PBEsol predicts that the band of the Si-O stretch of O bonded to Si and two Y (one mode per cell) at the reacting site after the step O-H* + SiMe3(NMe2) → O-SiMe3* + HNMe2 on hydroxylated (111) surface of bixbyite Y2O3 with a bridging OH density of 3.1 nm⁻² (1.9 nm² cell) (remark: not checked against measurements; the product may have lower forms) has an infrared intensity I⊥ (per cell, field perpendicular to the surface plane) of 160 km/mol.
HSE06 on r2SCAN+rVV10 geometries predicts that cubic zinc-blende Zn0.67Mg0.33O with La substituted on 4.17% of the cation sites and 2.08% of the cation sites left vacant for charge compensation (stress-free, one quasi-random Zn29Mg16La2O48 cell) (remark: this method missed its lab check) has a computed electronic band gap (counting any defect levels) of 3.30 eV.
ωB97M-V/C-PCM//B3LYP-D4 predicts that hydrolysis of the Mo–O bond in the MoO3 cluster model MoO2(OH)-OMoO2OH by H2O in aqueous solution (no further explicit waters, etchant at 1 mol/L, hydrolysis) (remark: this method missed its lab check; the change with temperature is unreliable; the metal has fewer neighbors than in many solids, so may react far more easily than its film; the metal may hold too few waters; ωB97M-V's barriers on metals are below measured ones; forms with a further bridge, which can be much lower, were left out) has a log10 k (Eyring, per bond, k in s⁻¹, 80 °C, pure water) of 5.0 and a log10 k (Eyring, per bond, k in s⁻¹, 160 °C, pure water) of 5.5.
rev-vdW-DF2//r2SCAN+rVV10 gives the etch step *OH + *OH → *O + H2O(g) (H2O forming from OH and a neighbouring OH; once the site has reacted with 2 HCl) on clean IrO2(110) slab (1.20 nm² cell) (remark: not checked against measurements; a better way to the gas may need less; a structure isn't fully relaxed; its electronic state is in doubt; the initial surface may have a lower form) an overall barrier including desorption (largest rise from any state to a later one) of 3.29 eV.